Simulation summary

Compound & Symmetry & System & Theory & Density of states within about 0.2 eV of the Fermi energy [states/eV per atom] \\
\hline
NiAgCu2 & I4/mmm & (100) surface, 3.7 Å film & HISS & 0.336 \\
Ca5ZnPb3 & P63/mcm & (11-20) surface, 9.4 Å film & r²SCAN+SOC & 0.650 \\